First-principles data

Within HSE06@PBE, HfSn4Se10 (P-3m1, no. 164) (under biaxial strain of +1% in the (0001) plane) is found to have a theoretical E_g of 1.18 eV.

Within HSE06, La2PdAs2 (P63/mmc, no. 194) (external pressure of 0.5 GPa) is found to have a theoretical E_g of 0.00 eV.

MgAg2SiTe4 (I-42m, no. 121) (-1.5% [110] uniaxial strain) was studied in LDA, where its theoretical E_g equals 0.50 eV.

Pb2STe (R3m, no. 160) was studied in PBEsol, where its theoretical E_g equals 0.39 eV.

Within MS2, Nb2VN3 (R32, no. 155) (under uniaxial strain of +2.4% in the [1-100] direction, other dimensions fixed) is found to have a theoretical E_g of 0.00 eV.

Within HISS, Y5NiSe4 (I4/m) (+1.6% biaxial strain in the (001) plane) is found to have a theoretical E_g of 0.00 eV.

Within HSE06+D3(BJ), C3H5NO2 (P-1) is found to have a theoretical E_g of 7.01 eV.

Zr2RuPt3Si4 (P-4m2) was studied in WC, where its theoretical E_g equals 0.00 eV.

Cu8Al (I4/mmm) was studied in HSE06, where its theoretical E_g equals 0.00 eV.

Within PBEsol, Sr4Ir4Ga2SiGe (I4mm, no. 107) (under uniaxial strain of +2.4% in the [100] direction, other dimensions fixed) is found to have a theoretical E_g of 0.00 eV.

Within PBEsol+SOC, FeBr4 (I-42m, no. 121) is found to have a theoretical E_g of 0.00 eV.

Within SOGGA, MnP-type PdSn (+0.8% [010] uniaxial strain) is found to have a theoretical E_g of 0.00 eV. In the lab, unstrained PdSn (B31, Pnma) shows a band gap of 0 eV (a metal, no gap).

Within HSE06, SrCuAsF (P4/nmm, no. 129) is found to have a theoretical E_g of 0.00 eV.

Within PBEsol+DMFT, Co6In2SnSb (P-6m2) is found to have a theoretical E_g of 0.00 eV.

Within r2SCAN, In7PAs4Sb2 (R3m) (+1.5% biaxial strain in the (10-10) plane) is found to have a theoretical E_g of 0.00 eV.

Within r2SCAN, As4N6O (Pnnm, no. 58) (using the P4N6O cell parameters) is found to have a theoretical E_g of 2.50 eV.

Na2IrF6 (disodium hexafluoroiridate) (P-31m, no. 162) (external pressure of 5 GPa) was studied in HISS, where its theoretical E_g equals 3.23 eV.

Within RS-DDH, Ga2Si2O7 (C2/m, no. 12) (under uniaxial strain of -3.6% in the [001] direction, other dimensions fixed) is found to have a theoretical E_g of 7.04 eV.

C6H4Br2O2S (Pc) (+2% biaxial strain in the (001) plane, other dimensions held) was studied in DD-r2SCANH, where its theoretical E_g equals 5.68 eV.

Within HSE06, Ni2CuIn2 (P-3m1, no. 164) is found to have a theoretical E_g of 0.00 eV.

Within HSE06, In3Al2PSb4 (Cm, no. 8) is found to have a theoretical E_g of 0.83 eV.

Ni5CuIn2 (R-3m, no. 166) was studied in HSE06, where its theoretical E_g equals 0.00 eV.

Within PBEsol+SOC, rock-salt InP (Fm-3m) (+0.8% uniaxial strain along [110]) is found to have a theoretical E_g of 0.00 eV. When unstrained InP (phase not stated) is measured, the band gap is 1.34 eV (direct, optical).

ZnSnS (P3m1, no. 156) was studied in LDA, where its theoretical E_g equals 0.00 eV.